Q: What does HSE06 hybrid DFT give for TaRuFeAl (space group F-43m)?
A: The bulk modulus K is 250 GPa.

Q: What does MACE-MPA-0 (machine-learned potential) give for MoFe5 (space group P-62m, No. 189)?
A: The bulk modulus K is 95 GPa.

Task: estimate the PET-MAD-S 1.6 (machine-learned potential) result for W4Ge3Si5 (space group Cm, No. 8).
Answer: bulk modulus K 189 GPa

Q: What does DFT (PBEsol) give for Ru4CuGa5 (space group P4/mmm)?
A: The bulk modulus K is 201 GPa.

Q: What does HSE06 hybrid DFT give for CrPtGa (space group P3m1) (remark: doubtful: the cell is unstable against strain in DFT)?
A: The bulk modulus K is 142 GPa.

Task: estimate the DFT (PBEsol) result for Y2CuAgO4 (space group P-6m2).
Answer: bulk modulus K 122 GPa

Q: What does DFT (PBEsol) give for CaY2O4 (space group Fd-3m)?
A: The bulk modulus K is 120 GPa.

Q: What does PET-OMAD-S (machine-learned potential) give for Ti2ZnRh5 (space group I4/mmm, No. 139)?
A: The bulk modulus K is 214 GPa.

Task: estimate the DFT (PBEsol) result for Ag2Zn3Ga3 (space group R32).
Answer: bulk modulus K 93 GPa

Task: estimate the DFT (PBEsol) result for Cs3NaNb4O12 (space group Im-3m).
Answer: bulk modulus K 183 GPa

Task: estimate the SevenNet-l3i5 (machine-learned potential) result for Sc2AgGa2 (space group P4/mbm, No. 127).
Answer: bulk modulus K 80 GPa

Task: estimate the DFT (PBEsol) result for Ba5As2OTe (space group P4/mmm, No. 123) (on the lattice of Ba5Sb2OTe).
Answer: bulk modulus K 28 GPa

Task: estimate the PET-OMat-S (machine-learned potential) result for Co4ZnGa3 (space group P4/mmm).
Answer: bulk modulus K 170 GPa

Task: estimate the CHGNet 0.3.0 (machine-learned potential) result for InSbO4 (space group Cmmm, No. 65) (on the lattice of BiSbO4).
Answer: bulk modulus K 75 GPa

Task: estimate the r2SCAN meta-GGA result for Rb6O2ClBr (space group Cmmm).
Answer: bulk modulus K 19 GPa

Q: What does DFT (PBEsol) give for Hf2ZrTi3Sn3 (space group Amm2, No. 38)?
A: The bulk modulus K is 124 GPa.

Q: What does r2SCAN meta-GGA give for Ni3Al3Si (space group R-3m, No. 166)?
A: The bulk modulus K is 162 GPa.

Task: estimate the MACE-MPA-0 (machine-learned potential) result for RbLiIrCl6 (space group P312).
Answer: bulk modulus K 13 GPa

Q: What does PET-OMat-S (machine-learned potential) give for In3Al2P3As2 (space group Cm)?
A: The bulk modulus K is 62 GPa.

Task: estimate the PET-OMat-S (machine-learned potential) result for Pd3Ag2Pb (space group Cmmm, No. 65).
Answer: bulk modulus K 111 GPa

Q: What does r2SCAN meta-GGA give for CrPt9Ag2 (space group P4/mmm, No. 123) (remark: doubtful)?
A: The bulk modulus K is 225 GPa.

Task: estimate the r2SCAN meta-GGA result for La2FeIr4Ga3 (space group P-4m2, No. 115) (remark: not the ground state).
Answer: bulk modulus K 144 GPa

Task: estimate the SevenNet-0 (machine-learned potential) result for La2Ir3PdSi4 (space group P-4m2, No. 115).
Answer: bulk modulus K 146 GPa

Task: estimate the DFT (PBEsol) result for ScInSe2 (space group P-3m1, No. 164) (on the lattice of ScInTe2).
Answer: bulk modulus K 19 GPa